Calculated properties

According to r2SCAN+rVV10, Ca2PtN2 [I4/mmm] has a largest atom-resolved magnetic moment of 0.51 Bohr magnetons, a saturation magnetisation μ_0M_s of 0.00 T and a magnetic energy difference ΔE = E_other − EFM (lowest-energy other order) of -122 meV per magnetic atom. According to r2SCAN+rVV10, V4Zn5 [#139] (remark: the magnetic order is undecided) has a largest atom-resolved magnetic moment of 0.72 Bohr magnetons, a saturation magnetisation μ_0M_s of 0.00 T, an absolute spin polarisation at the Fermi level of 0.00 % and a magnetic energy difference ΔE = E_other − EFM (lowest-energy other order) of -1 meV per magnetic atom. According to B3LYP, Cu8MnAl7O16 [#12] (remark: the magnetic order is undecided) has a largest atom-resolved magnetic moment of 3.32 Bohr magnetons, a saturation magnetisation μ_0M_s of 0.14 T and a magnetic energy difference ΔE = E_other − EFM (lowest-energy other order) of 0.0 meV per magnetic atom. At the r2SCAN level, CaGdPt4 [#216] (remark: the magnetic order is undecided) shows a largest atom-resolved magnetic moment of 7.09 Bohr magnetons, a saturation magnetisation μ_0M_s of 0.75 T, an absolute spin polarisation at the Fermi level of 17 % and a magnetic energy difference ΔE = E_other − EFM (lowest-energy other order) of 0.0 meV per magnetic atom. According to r2SCAN+rVV10, stannite Cu2MnGeTe4 has a largest atom-resolved magnetic moment of 4.32 Bohr magnetons, a saturation magnetisation μ_0M_s of 0.00 T and a magnetic energy difference ΔE = E_other − EFM (lowest-energy other order) of -14 meV per magnetic atom. At the HSE06 level, Ni8MnRh15O32 [#1] (remark: the magnetic order is undecided) shows a largest atom-resolved magnetic moment of 3.35 Bohr magnetons, a saturation magnetisation μ_0M_s of 0.08 T and a magnetic energy difference ΔE = E_other − EFM (lowest-energy other order) of -10 meV per magnetic atom. At the r2SCAN+U level, CuGa2O4 [#141] shows a largest atom-resolved magnetic moment of 0.74 Bohr magnetons, a saturation magnetisation μ_0M_s of 0.00 T and a magnetic energy difference ΔE = E_other − EFM (lowest-energy other order) of -4 meV per magnetic atom. According to r2SCAN, CuGeO3 [#14] (remark: the magnetic order is undecided) has a largest atom-resolved magnetic moment of 0.67 Bohr magnetons, a saturation magnetisation μ_0M_s of 0.00 T and a magnetic energy difference ΔE = E_other − EFM (lowest-energy other order) of -2 meV per magnetic atom.